Q: What does DFT-r2SCAN give for monoclinic La₂CrO₆ [C2/c, monoclinic]?
A: The number of 2p electrons per oxygen atom in filled states is 4.7 and the centre of gravity of the occupied O 2p states with respect to the top of the valence band is -2.13 eV.

Q: What does DFT-r2SCAN give for CuAl2Cr3S8 [R3m]?
A: The number of 3d electrons per copper atom in filled states is 9.7, the centre of gravity of the occupied Cu 3d states with respect to the top of the valence band is -1.56 eV, the number of 3p electrons per aluminum atom in filled states is 1.6, the number of 3d electrons per chromium atom in filled states is 4.7, the centre of gravity of the occupied Cr 3d states with respect to the top of the valence band is -2.37 eV and the number of 3p electrons per sulfur atom in filled states is 4.7.

Task: estimate the DFT-r2SCAN result for tetragonal Zr₂RhZn₂In₆ [P4/mmm, tetragonal].
Answer: number of 5s electrons per indium atom in filled states 1.1, EF-referenced center of mass of the occupied In 5s partial DOS -6.26 eV, number of 5p electrons per indium atom in filled states 2.1 and EF-referenced center of mass of the occupied In 5p partial DOS -3.70 eV

Task: estimate the DFT-r2SCAN result for AgGaSn3 [C2/m].
Answer: number of 4d electrons per silver atom in filled states 9.7, EF-referenced center of mass of the occupied Ag 4d partial DOS -5.41 eV, number of 4s electrons per gallium atom in filled states 1.3, EF-referenced center of mass of the occupied Ga 4s partial DOS -5.93 eV, number of 4p electrons per gallium atom in filled states 2.0 and EF-referenced center of mass of the occupied Ga 4p partial DOS -3.83 eV